DFT results

| Crystal | Space group | System | Method | Remark | Result |
|---|---|---|---|---|---|
| the reaction NH3* → NH2* + H* on Ir(111) precovered with 1.9 hfac per nm² | - | 1.61 nm² cell, hfac: hexafluoroacetylacetonate | harmonic transition-state theory on RPBE//rev-vdW-DF2 | - | 200 °C forward rate constant, log10(k/s⁻¹) -1.9; 300 °C forward rate constant, log10(k/s⁻¹) 0.7; 400 °C forward rate constant, log10(k/s⁻¹) 2.6 |
| Ta substituting for Al at the Σ3 (111)[1-10] symmetric tilt grain boundary in CsCl-type RuAl | - | 1.62 solute atoms per nm² | RPBE | not checked against measurements; the solute's site lies off the boundary plane | segregation energy at the most favourable site relative to the corresponding bulk RuAl site, negative if bound 0.55 eV |
| β-Si3N4(0001) surface with 6.0 NH2/nm² and 6.0 NH/nm² | - | reaction N-Zr(NH2)2(NMe2)* + NH3 → N-Zr(NH2)3* + HNMe2 (co-reactant's ligand exchange; following N-H* + Zr(NMe2)4 → N-Zr(NMe2)3* + HNMe2 and then N-Zr(NMe2)3* + NH3 → N-Zr(NH2)(NMe2)2* + HNMe2 and then N-Zr(NH2)(NMe2)2* + NH3 → N-Zr(NH2)2(NMe2)* + HNMe2; the grafted Zr is bonded to one N, one NH and one NH2 of the surface), cell area 1.50 nm² | r2SCAN+rVV10 | - | computed initial band gap E_g of the thin slab with its surface states 3.65 eV; computed thin-slab band gap including surface states at the transition state 3.62 eV; computed band gap of the thin slab after the reaction step (surface states included, any gas-phase product removed) 3.87 eV |
| substitutional Mn on Ti sites at the (131) twin boundary in C54 TiSi2 | - | areal solute density 1.37 atoms/nm², lattice parameters ordered a < b < c | PBEsol + Landauer transport | the same calculation in r2SCAN missed its lab check on pure metals' clean boundaries; what a magnetic solute adds depends strongly on the functional; the functionals differ on the solute's moment; may not be converged; its magnetic state is unsure | RA_doped − RA_clean 0.020 fΩ m²; area-normalized resistance 1.94 fΩ m²; average probability of electron reflection 54.8 %; area-normalized Landauer conductance 0.2820 ×10¹⁵ S/m² |
| gas-phase ligand transfer Pt(acac)2 + SiH2I2 -> Pt(acac)I + SiH2IOC(CH3)(CHC(CH3)(O)) | - | acac: acetylacetonate | transition-state theory with Eckart tunneling on PBE0-D3(BJ)//ωB97X-D3(BJ) | not checked against measurements; a lower saddle may exist; the pair may be trapped as a complex | log10(k_∞/cm³ molecule⁻¹ s⁻¹) at 100 °C -30.6; log10(k_∞/cm³ molecule⁻¹ s⁻¹) at 200 °C -27.3; log10(k_∞/cm³ molecule⁻¹ s⁻¹) at 300 °C -25.2; log10(k_∞/cm³ molecule⁻¹ s⁻¹) at 400 °C -23.7 |
| H interstitial in amorphous In-Ga-Mg-O (In:Ga:Mg = 1:1:1) | - | mean over sites, E_F = E_c, versus ½H2 | DD-PBE0 | a learned potential made the glass; not checked against measurements; some of its traps are shallow in r2SCAN, and may ionise in a larger cell | charged-state formation energy (q = -1) -0.14 eV |
| non-crystalline Ga-Zn oxide of metal composition Ga:Zn = 2:1 | - | O vacancy (charge +1; the missing O was bonded to 2 Ga and 1 Zn; nearest metals Ga at 1.7 Å, Ga at 1.8 Å, Zn at 2.1 Å, Zn at 3.1 Å and Ga at 3.3 Å) | r²SCAN | not checked against measurements; a learned potential made the glass; this form is never the stable one in HSE06 | overall ESR hyperfine broadening from In, Ga and H nuclei (standard deviation σ) 68.8 mT; residual In, Ga and H hyperfine-induced ESR width without the dominant nucleus (SD of the full spectrum about its centre) 20.0 mT; spin delocalization (participation ratio, fraction of the ~170-atom cell) 0.043 |
| HfSiO4 | I41/amd | F_O–Vac_Hf center, charge 0, spin 1/2, about C1 symmetry, nucleus: O with 1 Si at 1.69 Å and 1 Hf at 2.39 Å, with the most spin | HSE | this charge is never the stable one | site-projected net spin of p character (PAW sphere) 0.703 electrons |